Calculated properties

## ScTb₂Ge₂ (P4/mbm)
r2SCAN results
D_calc: 7.35 g/cm3
energy above the lowest-energy combination of other phases: 25 meV/atom
N(EF): 0.57 per eV per atom

## Co₆V₅Sc₂Sb₇ (I-4m2)
PBEsol results
D_calc: 7.59 g/cm3
energy above the lowest-energy combination of other phases: 70 meV/atom
N(EF): 0.90 per eV per atom

## AlCoMnHf (P4/nmm)
r2SCAN results
D_calc: 9.09 g/cm3
energy above the lowest-energy combination of other phases: 46 meV/atom
N(EF): 0.52 per eV per atom

## MnY₄N₅ (P-1)
r2SCAN results
D_calc: 5.78 g/cm3
energy above the lowest-energy combination of other phases: 47 meV/atom
E_coh: 6.00 eV/atom